Simulation summary

crystal; case; method; WBI of the Ga–N bond to the leaving group; IAO partial charge of the central Ga [e]; intrinsic atomic orbital (IAO) charge of the departing nitrogen [e]
the second transition state in the aqueous cleavage of the Ga-N bond of GaCl2(H2O)-NHGa(OH)2(H2O) (a cluster model of GaN) by HCl; "3 further explicit waters, etchant at 1 mol/L, its parts already together, a path on which the metal first binds the new group; at this point: Ga-N breaks"; ωB97M-V/SMD//B3LYP-D4; 0.07; 0.90; -1.00